First-principles data

Q: What does LAK give for Pd₂SiTeY₂ (R3m, #160)?
A: The hole effective mass mh* harmonically averaged over directions is 0.209 m0.

Q: What does r2SCAN give for Cd₃STe₂ (Cm, #8) (ε_biax = +2.4% in the (001) plane)?
A: The hole effective mass mh* harmonically averaged over directions is 0.237 m0, the elastic strain energy is 7.603 meV atom⁻¹ and the ⟨σ∥⟩ (tension positive) is 1.712 GPa.

Task: estimate the LDA result for MgO₂Sn (Amm2, #38).
Answer: hole effective mass mh* harmonically averaged over directions 0.619 m0

Task: estimate the PBE result for CsPt₂Se₃ (R3̄m, #166).
Answer: hole effective mass mh* harmonically averaged over directions 1.127 m0